Calculated properties

crystal  case  method  remark  ⁸⁹Y Fermi contact coupling a_iso [MHz]  A_dip(⁸⁹Y) (A∥ = A_iso + 2A_dip) [MHz]
cubic yttrium(III) oxide  Al_Y-Zr_Y pair, charge 0, spin 1/2, on the Y site with 6 O at a mean 2.28 Å and the Y site with 6 O at a mean 2.28 Å, about C1 symmetry, nucleus: Y with 6 O at 2.24 to 2.39 Å, 3.84 Å from the atom with the most spin  r2SCAN on HSE06 geometries  hardly checked against measurements for such a metal; the orbital term is left out, and may be large; the isotropic part lacks core polarization  -15.6  -2.40